PET-MAD-S 1.6 (machine-learned potential) gives Ga4B2N3Sb3 (Cm) (remark: without LO-TO splitting) a highest phonon wavenumber at q = 0 (without LO–TO splitting) of 1622 cm^-1.
GGA-PBE predicts that Ga2AlPSb2 (Imm2) (same cell size and shape as Ga2AlAsSb2) has a calculated energy gap of 0.00 eV.